Calculated properties

Cl5 Ga1 Mn1 (space group C2/c); r²SCAN+U+rVV10; maximum sphere-projected spin moment 4.42 μB; mean spin splitting ⟨ΔEs⟩ of the filled bands (topmost 1 eV) 0.026 eV; mean spin splitting ⟨ΔEs⟩ of the empty bands (lowest 1 eV) 0.10 eV; energy of the lowest competing magnetic order relative to the lowest altermagnetic order 0.0 meV per magnetic atom
Al1 Mn1 Pd4 (space group Cmmm); r2SCAN; maximum sphere-projected spin moment 4.02 μB
C12H10CuN2O6 (space group Cc); r²SCAN+rVV10; maximum sphere-projected spin moment 0.67 μB; mean spin splitting ⟨ΔEs⟩ of the filled bands (topmost 1 eV) 0.006 eV; mean spin splitting ⟨ΔEs⟩ of the empty bands (lowest 1 eV) 0.018 eV; energy of the lowest competing magnetic order relative to the lowest altermagnetic order 0.0 meV per magnetic atom
Fe2 Ir1 O6 (space group P4_2/mnm); r²SCAN+U; maximum sphere-projected spin moment 3.84 μB; mean spin splitting ⟨ΔEs⟩ of the filled bands (topmost 1 eV) 0.085 eV; mean spin splitting ⟨ΔEs⟩ of the empty bands (lowest 1 eV) 0.074 eV; highest degree of spin polarisation of an electric current 13 %; energy of the lowest competing magnetic order relative to the lowest altermagnetic order 4.3 meV per magnetic atom
AlUTiO6 (space group P-31c); r²SCAN+U; maximum sphere-projected spin moment 0.93 μB; mean spin splitting ⟨ΔEs⟩ of the filled bands (topmost 1 eV) 0.001 eV; mean spin splitting ⟨ΔEs⟩ of the empty bands (lowest 1 eV) 0.016 eV; energy of the lowest competing magnetic order relative to the lowest altermagnetic order 0.6 meV per magnetic atom
Pu2 Rb3 Te6 Y1 (space group C2/m); r²SCAN+rVV10; maximum sphere-projected spin moment 4.97 μB
Ti2VO2(PO4)2 (space group P21/c); r²SCAN+U; maximum sphere-projected spin moment 2.13 μB; mean spin splitting ⟨ΔEs⟩ of the filled bands (topmost 1 eV) 0.003 eV; mean spin splitting ⟨ΔEs⟩ of the empty bands (lowest 1 eV) 0.016 eV; energy of the lowest competing magnetic order relative to the lowest altermagnetic order 0.0 meV per magnetic atom
Al2 Cu1 Fe1 Rh2 Ti2 (space group P-4m2); r2SCAN; maximum sphere-projected spin moment 1.78 μB